DFT results

formula, space group, system, method, result
Hg₂Zn₆SeS₇, "P1, triclinic", middle pair, DFT-HSE06, calculated widest band gap in the vicinity of the Fermi level 2.042 eV; calculated gap between the highest occupied and lowest unoccupied levels 2.042 eV; defect pairing energy (negative when pairing is favourable) 0.065 eV
Y3Co, Pnma, "(001) surface, 12.3 Å film", DFT-PBEsol, surface energy 1.24 J/m^2